r²SCAN-D4//rev-vdW-DF2 run on solid Ru(C5H7O2)3, molecular crystal, space group P21/c, 4 formula units per primitive cell, an ordered model of a disordered crystal (remark: the same calculation in rev-vdW-DF2 missed its lab check on differences between like compounds) finished: static sublimation energy (no vibrations) = 138.1 kJ/mol, sublimation enthalpy at 298 K = 132.7 kJ/mol, D4 dispersion part of the static sublimation energy = 83.0 kJ/mol